First-principles data

According to transition-state theory on r²SCAN+rVV10 with PBEsol's prefactor, an isolated Zr atom adsorbed at the B-type ledge of Hf(0001) (triangular microfacet geometry) (remark: this method missed its lab check on barriers; the slab's magnetism may be an artefact; only a scale, as the barrier is under 3 kT) has a Γ_edge per path for hops along the step foot at 100 °C of 9.4e+10 s⁻¹, a Γ_edge per path for hops along the step foot at 250 °C of 2.2e+11 s⁻¹ and a Γ_edge per path for hops along the step foot at 400 °C of 3.6e+11 s⁻¹.

At the transition-state theory on RPBE with PBEsol's prefactor level, an isolated Ru adatom at the B-type step of Ru(0001), triangular microfacet, with every third step-edge site occupied by Ni (remark: the same calculation in r2SCAN+rVV10 missed its lab check on barriers; functionals disagree on its spin; the added element's arrangement is assumed) shows a Γ_edge per path for hops along the step foot at 25 °C of 8.5 s⁻¹, a Γ_edge per path for hops along the step foot at 100 °C of 1500 s⁻¹, a Γ_edge per path for hops along the step foot at 250 °C of 570000 s⁻¹ and a Γ_edge per path for hops along the step foot at 400 °C of 1.5e+07 s⁻¹.

According to transition-state theory on PBEsol with r²SCAN+rVV10's prefactor, an isolated Mn atom adsorbed at the B-type ledge of Re(0001) (triangular microfacet geometry) (remark: the same calculation in r2SCAN+rVV10 missed its lab check on barriers) has a Γ_edge per path for hops along the step foot at 25 °C of 1.2e+09 s⁻¹, a Γ_edge per path for hops along the step foot at 100 °C of 5e+09 s⁻¹, a Γ_edge per path for hops along the step foot at 250 °C of 2.5e+10 s⁻¹ and a Γ_edge per path for hops along the step foot at 400 °C of 6e+10 s⁻¹.

According to transition-state theory on RPBE with r²SCAN+rVV10's prefactor, a single Al adatom at a close-packed step on the Pt(100) surface (remark: the same calculation in r2SCAN+rVV10 missed its lab check on barriers) has a Γ_edge per path for hops along the step foot at 25 °C of 2.5 s⁻¹, a Γ_edge per path for hops along the step foot at 100 °C of 800 s⁻¹, a Γ_edge per path for hops along the step foot at 250 °C of 570000 s⁻¹ and a Γ_edge per path for hops along the step foot at 400 °C of 2.2e+07 s⁻¹.

At the transition-state theory on r²SCAN+rVV10 level, the Fe monomer at an A step (square microfacet) on Os(0001) (remark: this method missed its lab check on barriers) shows a Γ_edge per path for hops along the step foot at 25 °C of 0.066 s⁻¹, a Γ_edge per path for hops along the step foot at 100 °C of 42 s⁻¹, a Γ_edge per path for hops along the step foot at 250 °C of 68000 s⁻¹ and a Γ_edge per path for hops along the step foot at 400 °C of 4e+06 s⁻¹.

At the transition-state theory on RPBE with PBEsol's prefactor level, an isolated In atom adsorbed at the B-type ledge of Rh(111) (triangular microfacet geometry) (remark: the same calculation in r2SCAN+rVV10 missed its lab check on barriers) shows a Γ_edge per path for hops along the step foot at 25 °C of 5.9e+07 s⁻¹, a Γ_edge per path for hops along the step foot at 100 °C of 4.7e+08 s⁻¹, a Γ_edge per path for hops along the step foot at 250 °C of 4.9e+09 s⁻¹ and a Γ_edge per path for hops along the step foot at 400 °C of 1.8e+10 s⁻¹.

According to transition-state theory on r²SCAN+rVV10 with PBEsol's prefactor, the Ag monomer at an A step (square microfacet) on Zr(0001) (remark: this method missed its lab check on barriers; the slab's magnetism may be an artefact) has a Γ_edge per path for hops along the step foot at 25 °C of 2.8e+07 s⁻¹, a Γ_edge per path for hops along the step foot at 100 °C of 2.7e+08 s⁻¹, a Γ_edge per path for hops along the step foot at 250 °C of 3.5e+09 s⁻¹ and a Γ_edge per path for hops along the step foot at 400 °C of 1.5e+10 s⁻¹.

At the transition-state theory on PBEsol with r²SCAN+rVV10's prefactor level, an isolated Zn atom adsorbed at the B-type ledge of Al(111) (triangular microfacet geometry) (remark: the same calculation in r2SCAN+rVV10 missed its lab check on barriers) shows a Γ_edge per path for hops along the step foot at 25 °C of 1.8e+07 s⁻¹, a Γ_edge per path for hops along the step foot at 100 °C of 1.9e+08 s⁻¹, a Γ_edge per path for hops along the step foot at 250 °C of 3e+09 s⁻¹ and a Γ_edge per path for hops along the step foot at 400 °C of 1.3e+10 s⁻¹.

At the transition-state theory on PBEsol with r²SCAN+rVV10's prefactor level, a single Zn adatom at a close-packed step on the W(110) surface (remark: the same calculation in r2SCAN+rVV10 missed its lab check on barriers) shows a Γ_edge per path for hops along the step foot at 25 °C of 3.1e+06 s⁻¹, a Γ_edge per path for hops along the step foot at 100 °C of 4.9e+07 s⁻¹, a Γ_edge per path for hops along the step foot at 250 °C of 1.1e+09 s⁻¹ and a Γ_edge per path for hops along the step foot at 400 °C of 6.4e+09 s⁻¹.